When randomly placed Mg atoms on Cu sites in Cu (Fm-3m) (25.0 per 100 lattice sites) is calculated with LDA on PBEsol geometries (remark: the lattice partly rebuilt itself on relaxing; a cell changed shape, which a film might not allow), the density of states at the Fermi level is 0.32 states/(eV atom).
We ran DFT (PBEsol) on Sn randomly substituted for Al in ruthenium aluminide (Pm-3m) (24% of Al sites, equivalent to 11.8 per 100 total lattice sites) and found that its density of states at the Fermi level is 0.79 states/(eV atom).
We ran DFT (PBEsol) on anti-site disordering in Zr4Al3 (P6/mmm) (chemical long-range order 0.01 on a scale from 0 for random to 1 for ordered) (remark: the lattice partly rebuilt itself on relaxing; a cell changed shape, which a film might not allow) and found that its density of states at the Fermi level is 0.83 states/(eV atom) and its energy per atom relative to the perfect crystal is 0.244 eV atom⁻¹.
We ran PBEsol on rescaled r²SCAN geometries on a free-standing 0.52 nm thick (0001) film of Pt2Al3 (P-3m1) (5 atomic layers, both faces Al-terminated and cut 0.97 Å above the next Pt layer) and found that its density of states at the Fermi level is 0.312 states/(eV atom).
When a free-standing [111] NW (diameter 0.65 nm) of tantalum mononitride (Fm-3m) (Ta12N12 per period, 24 atoms in total) is calculated with RPBE on rescaled r²SCAN geometries (remark: partly reconstructed from the ideal cut; functionals differ widely on its moments), the broadened density of states at the Fermi level (EF in the band gap) is 0.0114 states/(eV atom).
When Co randomly substituted for Ni in nickel monosilicide (Pnma) (6% of Ni sites, equivalent to 3.1 per 100 total lattice sites) is calculated with DFT (PBEsol), the density of states at the Fermi level is 0.27 states/(eV atom).
We ran RPBE on rescaled r²SCAN geometries on a freestanding 0.68-nm-thick (11-20)-oriented thin film of ruthenium metal (P63/mmc) (slab of 5 atomic layers, ordered Cl adlayer (5 atoms/nm²) on the top surface) (remark: functionals differ widely on its moments) and found that its DOS at EF per conductor atom is 1.39 states/(eV atom).
We ran r2SCAN meta-GGA on a freestanding 1.06-nm-thick (100)-oriented thin film of titanium mononitride (Fm-3m) (slab of 5 atomic layers, ordered F adlayer (5.6 atoms/nm²) on the top surface) and found that its DOS at EF per conductor atom is 0.453 states/(eV atom).
We ran r²SCAN on PBEsol geometries on Cl randomly substituted for W in tungsten (Im-3m) (6.0 for every 100 atomic sites of the perfect crystal) (remark: many defects may have changed form on relaxing) and found that its density of states at the Fermi level is 0.42 states/(eV atom).
We ran r²SCAN on rescaled PBEsol geometries on a free-standing 0.73 nm thick (110) film of Ni (Fm-3m) (6 atomic layers) and found that its density of states at the Fermi level is 0.947 states/(eV atom).
We ran DFT (PBEsol) on Zn randomly substituted for Al in copper dialuminide (I4/mcm) (9% of Al sites, equivalent to 6.2 per 100 total lattice sites) and found that its density of states at the Fermi level is 0.36 states/(eV atom).
We ran r²SCAN on PBEsol geometries on Ag randomly substituted for Al in scandium trialuminide (Pm-3m) (16% of Al sites, equivalent to 12.0 per 100 total lattice sites) and found that its density of states at the Fermi level is 0.33 states/(eV atom).